Computed values

CsCuZrSe3 (Cmcm) by HSE06 + spin-orbit coupling => intrinsic Seebeck coefficient along the a axis at 600 K -55 μV/K, intrinsic Seebeck coefficient along the a axis at 900 K -81 μV/K
Co1 Fe1 Ni1 Pt1 (No. 47) by r2SCAN + spin-orbit coupling => Ni orbital moment for magnetization along the b axis 0.020 μB
Cr1 Ni5 (No. 38) by DFT-r2SCAN => E$_f$ 0.06 eV atom⁻¹
Cd4 Hg1 S5 (No. 160) by r2SCAN+rVV10 => zz component of the Hg electric-field-gradient tensor in its principal axis system -0.70 ×10²¹ V/m², quadrupole asymmetry parameter for mercury 0.00, Hg quadrupolar coupling magnitude 6.55 MHz, highest Hg NQR frequency 3.27 MHz